crystal & space group & case & measured & functional & remark & result \\
\hline
baddeleyite-type HfO$_2$ & - & Ta–S defect pair ($\mathrm{Ta_{Hf}}$–$\mathrm{S_{O}}$), charge 0, spin 1/2, on the O site with 3 Hf at a mean 2.08 Å, about C1 symmetry, nucleus: S with 1 Ta at 2.32 Å, 2 Hf at 2.38 to 2.53 Å and 1 O at 2.66 Å, part of the defect, 2.32 Å from the atom with the most spin & - & HSE06 & the sign means little, as η is near 1 & ³³S nuclear quadrupole coupling constant -6.68 MHz; asymmetry parameter of the electric-field-gradient (EFG) tensor 0.99 \\
isolated slab with 8 metal-atom layers built from bulk P21/c Hf$_{0.5}$Zr$_{0.5}$O$_2$ in the (011) orientation & - & Hf/Zr in alternate layers, double-sided adsorption, 3 HCl per side, cell area 38 Å² & - & r²SCAN+rVV10 & not checked against measurements; some molecules are loosely bound and turn easily; sensitive to the arrangement of H & layer-averaged cation Bader charge (cation layer 7, numbered from the side with the higher vacuum level) 2.64 e; layer-averaged cation Bader charge (cation layer 8, numbered from the side with the higher vacuum level) 2.62 e \\
the reaction MoO2Br2* + Zn* → MoO2Br* + ZnBr* on Mo(110) precovered with 14.3 Zn per nm² & - & 1.12 nm² cell & - & rev-vdW-DF2 & this method missed its lab check on clean surfaces' barriers; the top lies below the separated reactants or products & E$_{act}$ vs. separately adsorbed reactants -0.06 eV \\
splitting of surface-bound SiH$_2$I$_2$ into adsorbed SiHI$_2$ and one hydrogen adatom on the silicon-terminated (112) face of tetragonal MoSi$_2$ precovered with 5.6 iodine atoms per square nanometer & - & lateral cell area: 1.24 nm² & - & r²SCAN+rVV10//rev-vdW-DF2 & the same calculation in rev-vdW-DF2 missed its lab check on clean surfaces' barriers; the surface itself rearranges; the barrier may be far too high, as the path may not begin at the reactant's lowest pose; the layer rearranges into a higher form than its reference, and a lower one may exist; the search may have missed a lower arrangement of the layer & activation energy (E$_a$) relative to the adsorbed reactant state 1.47 eV \\
Co(CH3CH(CH3)NC(CH2)NCH(CH3)CH3) adsorbed on Co/Si-terminated CoSi2(110) & - & - & - & r²SCAN+rVV10//rev-vdW-DF2 & the same calculation in rev-vdW-DF2 missed its lab check & reaction energy to form it from solid cobalt and gaseous CH$_4$, NH$_3$ and H$_2$ 5.85 eV \\
subsurface interstitial S under the ferromagnetic Co(0001) surface & - & 2.1 S atoms/nm², most stable site 2.15 to 4.3 Å deep & - & rev-vdW-DF2 & metastable, as a structure with a displaced host atom lies lower & S z-coordinate relative to the top atoms of the clean slab (positive towards vacuum) -2.68 Å; r(S–nearest Co) 1.99 Å; AIM atomic charge q_S -0.61 e; ΔM$_{slab}$ -1.3 μB \\
borosilicate glass with an atomic ratio B:Si = 4:15 (modeled as Si$_{30}$B$_8$O$_{72}$) & - & one N2 molecule, site of lowest insertion energy in one supercell, nearest atom of the unperturbed glass 3.21 Å from its center, tightest contact N–B 3.11 Å & - & rev-vdW-DF2 on r²SCAN+rVV10 geometries & not checked against measurements; the glass is a bond-switching model & incorporation energy relative to the isolated gas species (negative if bound) -0.31 eV \\
c-Si & - & Te–Al defect pair ($\mathrm{Te_{Si}}$–$\mathrm{Al_{Si}}$), charge 0, spin 1/2, about C3v symmetry, nucleus: Te with 3 Si at 2.62 Å and 1 Al at 2.69 Å, part of the defect, 2.62 Å from the atom with the most spin & - & HSE06 & the cell is far too small for this state; the isotropic part lacks core polarization; in a test radical the isotropic part was over 25% off the all-electron value & A$_{iso}$(¹²⁵Te) -2421 MHz; anisotropic ¹²⁵Te hyperfine constant b (A∥ = a + 2b) -33.6 MHz \\
rutile SnO$_2$ & - & Ru-on-Sn substitution ($\mathrm{Ru_{Sn}}$), spin magnetic moments of 3 and 2 μB in charge states +1 and 0, respectively & - & HISS & such barriers missed their lab check, and real ones can be far lower & height of the crossing point above the initial-state minimum in the configuration coordinate diagram, electron capture at q = +1 0.80 eV; non-radiative electron-capture barrier by Marcus theory, starting from charge state +1 0.84 eV; ΔE$_b$ for hole capture, q = 0 (classical, from potential energy curves along the configuration coordinate) 0.30 eV; Marcus barrier for hole capture in charge state 0 0.27 eV \\
cubic AlRu & Pm$\bar{3}$m & Hf diffusion via vacancies, Hf substituting for Ru together with an Ru vacancy as the initial state, whose lowest-energy solute-vacancy complex places Hf on an Al site & - & optB86b-vdW on r²SCAN geometries & not checked against measurements; an upper bound; activation energies built on it missed their lab check & 3D migration barrier 2.56 eV; E$_{saddle}$,max (solute hops) − E$_{min}$ (solute–vacancy pair) 1.73 eV \\
c-BN & - & antisite N on the B sublattice ($\mathrm{N_{B}}$), spin magnetic moments of 0 and 1 μB in charge states 0 and -1, respectively & - & r2SCAN & a lower electronic state was found; from an extrapolated curve; such barriers missed their lab check, and real ones can be far lower & non-radiative electron-capture barrier by Marcus theory, starting from charge state 0 0.11 eV \\
SiO2 & - & recoiling O atom, α-quartz structure, bonded to 2 Si, 180-atom cell at 0 K, kicked about 3° off the line of one of its bonds, towards that neighbour, 3° from pointing at a bonded neighbour, 71° from the c axis, on a line that passes 0.1 Å from the Si atom 1.6 Å ahead, one trajectory after a recoil of 51.4 eV & - & HSE06 on r²SCAN geometries & not checked against measurements & stored energy of the relaxed damage 19.19 eV \\
amorphous-phase InGaZnO$_4$ & - & O atom (bonded to 2 Ga and 1 Zn; to 1 In, 2 Ga and 1 Zn without the defect; 2.75 Å from the defect) at an O vacancy holding one H (charge -1; as H on metal; the missing O was bonded to 1 In, 1 Ga and 1 Zn; nearest metals Zn at 1.7 Å, In at 1.9 Å, Ga at 2.3 Å, Ga at 2.6 Å and Ga at 3.1 Å) & - & LAK on r²SCAN geometries & such values missed their lab check; a learned potential made the glass; it may ionize in a larger cell; metals trap two of the electrons, and in HSE06 such forms are almost never as stable as charge +1 & ¹⁷O quadrupolar coupling constant C_Q -3.55 MHz \\
β-SiC & - & N–C defect pair ($\mathrm{N_{C}}$–$\mathrm{C_{Si}}$), 3C polytype, charge 0, spin 1/2, about C3v symmetry, nucleus: Si with 4 C at 1.87 to 1.94 Å, 3.05 Å from the atom with the most spin, mean of 6 alike & - & r²SCAN on HSE06 geometries & - & net spin within the atom's Voronoi cell 0.019 electrons \\
Mg at the Σ5 (310)[001] symmetric tilt grain boundary in bcc W & - & substituting for W, 1.26 solute atoms per nm² & - & PBEsol + SOC + Landauer transport & the same calculation in r2SCAN missed its lab check on pure metals' clean boundaries; may not be converged & segregation-induced change in GB specific resistance 0.25 fΩ m²; RA product 1.49 fΩ m²; average probability of electron reflection 54.6 %; ballistic Landauer conductance per unit area 0.3658 ×10¹⁵ S/m² \\
zincblende GaP & - & Li at an interstitial site ($\mathrm{Li_{i}}$) & GaP (F-43m): defect level below the conduction band = 56 meV (for Li, donor, the other tetrahedral interstitial site, photoluminescence), defect level below the conduction band = 56 meV, or 0.056 eV (for Li, interstitial donor A, ionization energy, approximate, photoluminescence) & HSE06 + a hydrogenic model with r²SCAN's band mass & a lower state may be missing; this method missed its lab check & (+/0) defect level above the top of the valence band 2.23 eV; donor ionization energy (+/0) 0.03 eV \\